Calculated properties

LiTlMgSe3 (Cm) / r2SCAN+rVV10 / hydrogenic donor ionization energy E_D 34.3 meV / orbit radius of a donor electron in the hydrogenic model 21.0 Å / total (electronic + ionic) dielectric constant ε_0 for screening of a point charge 10.1
orthorhombic copper manganese arsenide (MnCuAs) (Pnma, orthorhombic) / r2SCAN meta-GGA / formation enthalpy -0.25 eV atom⁻¹
orthorhombic MoTl2F5 (Pnma, orthorhombic) / r2SCAN+U / calculated minimum direct band gap 3.24 eV
orthorhombic Sc5Sb3 (Pnma, orthorhombic), (0 1 1) surface / BEEF-vdW, on RPBE's structures / O adsorption energy (BEEF-vdW) -3.74 eV
orthorhombic CrNi2Se4 (Imma, orthorhombic) / r2SCAN meta-GGA / theoretical density 6.15 g cm⁻³ / decomposition energy (negative if stable) 23 meV per atom / E_coh 3.78 eV atom⁻¹ / total density of states (TDOS) at E_F 0.40 per eV per atom
KCrO2 (P63/mmc) / r2SCAN+U / incompressibility 128 GPa
tetragonal Ga2Nb3 (P4/mbm, tetragonal), (3 0 1) surface / r2SCAN meta-GGA / surface energy σ 2.49 J/m^2
hexagonal InMgGd (P-62m, hexagonal) / r2SCAN meta-GGA / maximum on-site magnetic moment 7.24 Bohr magnetons / saturation magnetic polarisation J_s 0.00 T / magnitude of the spin polarization at the Fermi level 0.00 % / energy of the lowest non-ferromagnetic order relative to the ferromagnetic state -33 meV per magnetic atom
hexagonal NbHf4N5 (P6_3/mmc, hexagonal) / r2SCAN meta-GGA / volume per atom 11.5 Å³ per atom
α-nickel molybdate, neutral vacancy on the O sublattice (VO), O-rich / r2SCAN meta-GGA / formation energy 4.35 eV
rhombohedral zinc hexafluorotitanate (ZnTiF6) (R-3, rhombohedral) / r2SCAN meta-GGA / theoretical density 3.66 g cm⁻³ / decomposition energy (negative if stable) -48 meV per atom / E_coh 4.69 eV atom⁻¹
matlockite-type praseodymium oxychloride / a fit to the RPA's screening (on r2SCAN's bands) / range-separation parameter of the model dielectric function 1.36 Å⁻¹
Sb4TeS2 (R-3m), (10-11) surface / r2SCAN+D4 / work function φ 4.61 eV
tetragonal Ga4Co5Mn (P4/mmm, tetragonal), (1 1 1) surface / r2SCAN meta-GGA / surface energy σ 1.87 J/m^2
gamma-magnesium orthogermanate, (1 0 0) surface, atoms: as cut / r2SCAN meta-GGA / ionisation potential from a semi-local functional 7.49 eV / EA (semi-local DFT) 3.37 eV
monoclinic In2GeSe4 (C2/m, monoclinic), (4 0 -1) surface / r2SCAN+rVV10 / surface energy σ 0.36 J/m^2
orthorhombic Ga3Co2Nd (Cmcm, orthorhombic), (1 0 0) surface / r2SCAN meta-GGA (remark: on the NdGa side of (100), N next to Nd, H to Ga and Nd) / energy barrier for NH3 dissociation from the molecularly adsorbed state (r²SCAN) 0.64 eV / r2SCAN final-state (FS) energy of NH3 split into neighbouring adsorbates -1.62 eV / r²SCAN transition state energy for dissociative chemisorption of NH3 -0.241 eV
orthorhombic Ni4Th3Ge4 (Immm, orthorhombic) / r2SCAN meta-GGA / formation enthalpy -0.79 eV atom⁻¹
rhombohedral Ti8Sb (R-3, rhombohedral), (10-10) surface / r2SCAN meta-GGA / surface energy σ 1.78 J/m^2
MgSi (P21/m) / r2SCAN, from the Fermi surface / average plasma frequency 3.14 eV
hexagonal Cu9Mg2Sr (P6_3/mmc, hexagonal), H interstitial (H_i) / r2SCAN meta-GGA / single-atom hydrogen binding energy in the host -0.17 eV / ΔV_rel(H_i) 3.8 Å³ / M_tot(host cell + one H atom) − M_tot(host cell) 0.00 Bohr magnetons
tetragonal Bi2Ca4O (I4/mmm, tetragonal), interstitial Ca (Ca_i) / a hydrogen-like model (on r2SCAN+rVV10's band mass) (remark: a hydrogen-like estimate) / depth of the defect donor level below the conduction band edge (DD-RSH-CAM functional) 0.01 eV / deepest defect level from the nearest band edge (DD-RSH-CAM) 0.02 eV
Mg2HfN2 (P-3m1) / r2SCAN+rVV10 / calculated bandgap energy 0.00 eV
orthorhombic Zn3CuRh2 (Cmmm, orthorhombic) / r2SCAN+rVV10 / volume per atom 12.9 Å³ per atom